Crystal; System; Method; Remark; Initial-state part of the Pt 4f7/2 shift (relative to Pt bonded to 8 C in gaseous Pt(MeCp)Me3, after adding the adsorbate-free surface's work function) [eV]
clean Ir(111); Pt atom (bonded to 6 C) of intact adsorbed Pt(MeCp)Me3, adsorbed at a surface density of 0.98 × 10¹⁴ per cm²; r2SCAN ΔSCF on r2SCAN+rVV10 geometries; "not checked against measurements; less sure for a transition metal in a compound"; 2.29